DFT results

1. VTi2SiC4 (P3m1), -0.5% uniaxial strain along [11-20]: r2SCAN meta-GGA (remark: without LO-TO splitting) highest optical phonon frequency at Γ 789 cm⁻¹